compound & space group & case & theory & remark & result \\
\hline
Al2Ni2PtCo & P4mm & - & HSE06 & - & density of states within about 0.4 eV of the Fermi energy 0.324 states/eV per atom; spin polarisation near the Fermi level -7.38 %; maximum local spin moment 1.945 μ_B \\
WTa2TiN4 & P3m1 & antimony substitutional on tantalum (Sb_Ta) (site 2 of 2), 25% Sb & r²SCAN+D3(BJ)-ATM+SOC & - & density of states within about 0.4 eV of the Fermi energy 0.280 states/eV per atom \\
ScFe2CP & Cmcm & - & vdW-DF2 & - & density of states within about 0.4 eV of the Fermi energy 0.605 states/eV per atom \\
Al2Ti & P63/mmc & neutral titanium monovacancy (V_Ti), 36-atom cell & MS-PBEl & - & density of states within about 0.4 eV of the Fermi energy 0.470 states/eV per atom \\
InZnY2 & Fm-3m & neutral yttrium monovacancy (V_Y), 32-atom cell & HSE06 & - & density of states within about 0.4 eV of the Fermi energy 0.546 states/eV per atom \\
CuInSbS4 & Imma & - & r²SCAN & - & density of states within about 0.4 eV of the Fermi energy 0.283 states/eV per atom \\
ZrFeF6 & Fm-3m & neutral zirconium monovacancy (V_Zr), 32-atom cell & r²SCAN & doubtful: the run may have ended in a false, metastable or unconverged electronic or spin state & density of states within about 0.4 eV of the Fermi energy 0.246 states/eV per atom \\
AuAgBa2Sb2 & P-6m2 & neutral gold monovacancy (V_Au), 24-atom cell & PBEsol & - & density of states within about 0.4 eV of the Fermi energy 0.219 states/eV per atom \\
Hf2Ta2Se7Te & Pm & neutral Ta interstitial, 24-atom cell & rVV10 & - & density of states within about 0.4 eV of the Fermi energy 0.401 states/eV per atom \\
Al2VTi3C2 & P-3m1 & phosphorus substitutional on carbon (P_C) (site 3 of 3), 25% P & HSE06 & - & density of states within about 0.4 eV of the Fermi energy 0.349 states/eV per atom \\
LaMn2BSi2 & P4/mmm & C substituting for B, 1 in 4 & PBEsol & - & density of states within about 0.4 eV of the Fermi energy 0.657 states/eV per atom; spin polarisation near the Fermi level -10.69 %; net spin magnetisation per cell 2.355 μ_B; maximum local spin moment 0.430 μ_B \\
AlCo2Si2 & P-3m1 & - & GAM & - & density of states within about 0.4 eV of the Fermi energy 0.343 states/eV per atom \\
Au5Ba4Ge3 & Cm & neutral gold monovacancy (V_Au) (next to 3 Ge), 36-atom cell & WC & - & density of states within about 0.4 eV of the Fermi energy 0.426 states/eV per atom \\
Sn7SiC4Ge4 & Cm & - & r²SCAN & - & density of states within about 0.4 eV of the Fermi energy 0.074 states/eV per atom; energy relative to the composition-weighted average of Si2CGe and Sn2CGe in their Pmc21 forms -0.968 meV atom⁻¹ \\
W2VGe3Si3 & I4mm & aluminum substitutional on germanium (Al_Ge) (next to 1 Ge, 4 Si, 1 V and 4 W), 1 in 12 & HSE06 & - & density of states within about 0.4 eV of the Fermi energy 0.232 states/eV per atom \\
Ti2TaSb & P42/mmc & Nb substituting for Ta, 1 in 8 & MS-PBEl & - & density of states within about 0.4 eV of the Fermi energy 1.244 states/eV per atom \\
USbTe & P4/nmm & Zr substituting for U, 1 in 8 & r²SCAN & - & density of states within about 0.4 eV of the Fermi energy 0.799 states/eV per atom; spin polarisation near the Fermi level 74.80 %; net spin magnetisation per cell 19.25 μ_B; maximum local spin moment 2.659 μ_B \\
famatinite Cu3SbS4 & I-42m & - & HISS & - & density of states within about 0.4 eV of the Fermi energy 0.010 states/eV per atom \\
Pt9Cu2In & P4/mmm & neutral Pt vacancy (site 3 of 4), 24-atom cell & r²SCAN & - & density of states within about 0.4 eV of the Fermi energy 0.814 states/eV per atom \\
Sn4Ag3MgBa2 & C222 & arsenic substitutional on tin (As_Sn) (site 1 of 3), 1 in 12 & PBEsol & - & density of states within about 0.4 eV of the Fermi energy 0.415 states/eV per atom \\
Cu2O3 & Cmmm & nickel substitutional on copper (Ni_Cu) (site 2 of 3), 1 in 12 & PBEsol & - & density of states within about 0.4 eV of the Fermi energy 0.673 states/eV per atom; spin polarisation near the Fermi level -0.79 %; net spin magnetisation per cell 2.552 μ_B; maximum local spin moment 0.149 μ_B \\
NiZr4Ge & I422 & - & HSE06 & - & density of states within about 0.4 eV of the Fermi energy 0.835 states/eV per atom \\
ZnCo2Zr3 & P4/mmm & neutral interstitial nitrogen (N_i), 24-atom cell & AM05 & - & density of states within about 0.4 eV of the Fermi energy 0.888 states/eV per atom \\
Pd6YSb4 & P-6m2 & phosphorus substitutional on antimony (P_Sb) (6-fold site), 1 in 12 & HSE06 & - & density of states within about 0.4 eV of the Fermi energy 0.324 states/eV per atom \\